amorphous form of Ga₂O₃, O atom (bonded to 4 Ga; to 3 Ga without the defect; 3.82 Å from the defect) at an O vacancy (charge +2; the missing O was bonded to 3 Ga; nearest metals Ga at 1.7 Å, Ga at 2.1 Å, Ga at 2.8 Å, Ga at 3.1 Å and Ga at 3.6 Å) / r²SCAN (remark: such values missed their lab check; a learned potential made the glass; includes a lasting rearrangement of the glass) / NQCC C_Q for ¹⁷O: 3.50 MHz / ηQ: 0.75
a-InZnO (In:Zn = 5:1), O atom (bonded to 3 In; 3.20 Å from the defect) at an O vacancy holding two H (charge 0; as two H on metals; the missing O was bonded to 3 In; nearest metals In at 2.0 Å, In at 2.3 Å, In at 2.5 Å, Zn at 2.9 Å and In at 3.4 Å) / r²SCAN (remark: such values missed their lab check; a learned potential made the glass) / NQCC C_Q for ¹⁷O: 4.96 MHz / ηQ: 0.48